Formula & Space group & Method & Net magnetic moment [μB/atom] \\
\hline
BaRuSi & No. 63 & r2SCAN+rVV10 & 0.05 \\